{"formula": "1T-HfS2", "sg": "P-3m1", "xc": "PET-OMat-S+D3(BJ) (machine-learned potential)", "C44 [GPa]": 14.24, "Poisson's ratio (Voigt–Reuss–Hill average)": 0.219}
{"formula": "monoclinic InSe", "case": "atomically thin sheet, 2 layers", "xc": "PBE+D3(BJ)", "VBM depth below vacuum [eV]": 5.5}
{"formula": "Heusler LiAg2In", "case": "neutral point defect V_Li, 32-atom cell", "xc": "r2SCAN meta-GGA", "remark": "doubtful", "density of electronic states g(E) within roughly 0.4 eV on either side of the Fermi level [states/eV per atom]": 0.295}
{"formula": "TiMoAlC", "sg": "P-6m2", "case": "neutral Ti vacancy, 32-atom cell, from the pure elements", "xc": "DFT-LDA", "ΔE_f [eV]": 4.6}
{"formula": "GaInAsSb", "sg": "R3m", "case": "(11-20) face, 6.5 Å film", "xc": "GGA-PBEsol", "average nearest-neighbor distance ⟨d_NN⟩ [Å]": 2.542, "slab thickness between the outermost nuclei [Å]": 4.863, "shortest nearest-neighbor distance [Å]": 2.419}
{"formula": "intermetallic RhCo2", "sg": "P-3m1", "case": "(10-10) face, 11.3 Å film", "xc": "GGA-PBE", "surface energy per unit area [J m⁻²]": 2.2}
{"formula": "hexagonal LiO", "sg": "P6_3/mmc", "case": "neutral point defect V_Li (site 2 of 2), 32-atom cell", "xc": "DFT-LDA", "total magnetization of the cell [Bohr magnetons]": 1, "maximum local spin moment [Bohr magnetons]": 0.126}
{"formula": "B2 NiAl", "sg": "Pm-3m", "case": "(110) surface, 10.1 Å film", "xc": "GGA-PBEsol", "average nearest-neighbor distance ⟨d_NN⟩ [Å]": 2.442, "slab thickness between the outermost nuclei [Å]": 8.263, "shortest nearest-neighbor distance [Å]": 2.392}